First-principles data

When tetragonal Mg2SSe (P-4m2) is calculated with LDA, the relative energy E_rel (reference: R-3m structure) is 64.68 meV atom⁻¹. We ran SG4 on tetragonal Sr2SeTe (P4/mmm) and found that its relative energy E_rel (reference: R-3m structure) is 26.00 meV atom⁻¹.